Simulation summary

| formula | symmetry | theory | volume per atom [A^3/atom] |
|---|---|---|---|
| ordered Al0.625Ga0.375P0.5As0.5 | P1 | HSE06 | 17.4 |
| ordered K1.25Li0.75O | P-43m | HSE06 | 17.6 |
| Co4Mo | C2/m | r2SCAN | 11.6 |
| HgZn3STe3 | Amm2 | PBEsol | 27.1 |
| Np2SO | P4/mmm | r2SCAN | 18.9 |
| Al2InNi4Y | C2/m | BEEF-vdW | 16.0 |
| Au3AgCa2Ge2S8 | P2 | PBEsol | 22.4 |
| Y3Pb2Si2 | P-1 | r2SCAN | 24.8 |
| Al3Sb2As | Cmcm | PBEsol | 21.4 |
| Na3BrI2 | I4/mmm | PBEsol | 30.7 |
| BiCu3S4 | P-43m | r2SCAN | 20.2 |
| Zr3Ti3GaBiSb | P-6 | rSCAN | 20.3 |